Simulation summary

anatase-phase TiO2 with 1 Ti replaced by Pb and 2 O replaced by F in a cell of 16 formula units, lowest-energy configuration found, relaxed to zero stress, space group P-4m2, parent anatase axes with a ≤ b | DFT (LDA) (remark: the same calculation in PBEsol on the r2SCAN+rVV10 structure missed its lab check) | ion-clamped dielectric constant in the a direction 6.36 | bb component of the electronic dielectric tensor 6.36 | optical-frequency dielectric constant for E ∥ c 6.12
(Ga, V) co-doped rutile TiO2 with 1 Ga and 1 V on Ti sites in 16 formula units, most stable configuration found, cell and ions fully relaxed, Cm symmetry, ideal rutile axes (a ≤ b) | DFT-PBEsol (remark: the same calculation in PBEsol on the r2SCAN+rVV10 structure missed its lab check) | ion-clamped dielectric constant in the a direction 7.06 | bb component of the electronic dielectric tensor 7.06 | optical-frequency dielectric constant for E ∥ c 8.34
SrTiO3 (perovskite, 8 f.u. cell, 4 Ba in place of Sr), one quasi-random cell, (110) film at 0% biaxial strain, space group Cc, pseudocubic axes a ≤ b | PBEsol on r2SCAN+rVV10 geometries (remark: this method missed its lab check; for one orientation of the dopants) | ion-clamped dielectric constant in the a direction 6.09 | bb component of the electronic dielectric tensor 6.09 | optical-frequency dielectric constant for E ∥ c 6.09
BaZrO3 (perovskite, 8 f.u. cell, 2 Hf in place of Zr), one quasi-random cell, stress-free, space group Cmcm, pseudocubic axes a ≤ b ≤ c | DFT (LDA) (remark: the same calculation in PBEsol on the r2SCAN+rVV10 structure missed its lab check; its symmetry isn't settled) | ion-clamped dielectric constant in the a direction 4.87 | bb component of the electronic dielectric tensor 4.89 | optical-frequency dielectric constant for E ∥ c 4.89
Ruddlesden-Popper form of Sr4Sn3O10, cell and ions fully relaxed at 0 GPa, P21/c, Ruddlesden-Popper prototype axes ordered a ≤ b | DFT-PBEsol (remark: the same calculation in PBEsol on the r2SCAN+rVV10 structure missed its lab check; the Ruddlesden-Popper cell can't hold tilts that may lower it) | ion-clamped dielectric constant in the a direction 4.27 | bb component of the electronic dielectric tensor 4.27 | optical-frequency dielectric constant for E ∥ c 4.24
anatase TiO2:Lu,Ta (1 Lu and 1 Ta at Ti sites, 16-formula-unit cell), lowest-energy config. found, stress = 0, SG Pm, ideal anatase axes a ≤ b | DFT (LDA) (remark: the same calculation in PBEsol on the r2SCAN+rVV10 structure missed its lab check) | ion-clamped dielectric constant in the a direction 6.57 | bb component of the electronic dielectric tensor 6.53 | optical-frequency dielectric constant for E ∥ c 5.93
rock-salt (B1) MgO in which 2 Mg are replaced by Zr and 2 Mg are removed, per 16 formula units, most stable configuration found, fully relaxed, C2/m symmetry, pseudocubic a ≤ b ≤ c | DFT-PBEsol (remark: the same calculation in PBEsol on the r2SCAN+rVV10 structure missed its lab check) | ion-clamped dielectric constant in the a direction 3.54 | bb component of the electronic dielectric tensor 3.52 | optical-frequency dielectric constant for E ∥ c 3.52
perovskite-phase BaZrO3 with Zn occupying 1 of the Zr sites and La occupying 2 of the Ba sites in 8 formula units, most favorable arrangement found, cell and ions relaxed, space group P1, referred to pseudo-cubic axes a ≤ b ≤ c | PBEsol on r2SCAN+rVV10 geometries (remark: this method missed its lab check) | ion-clamped dielectric constant in the a direction 4.96 | bb component of the electronic dielectric tensor 5.02 | optical-frequency dielectric constant for E ∥ c 5.00
perovskite-phase CaTiO3 with Bi occupying 2 of the Ca sites and Sc occupying 2 of the Ti sites in 8 formula units, stress-free P1 structure, one SQS configuration, axes of the pseudocubic cell with a ≤ b ≤ c | DFT-PBEsol (remark: the same calculation in PBEsol on the r2SCAN+rVV10 structure missed its lab check) | ion-clamped dielectric constant in the a direction 5.93 | bb component of the electronic dielectric tensor 6.05 | optical-frequency dielectric constant for E ∥ c 5.96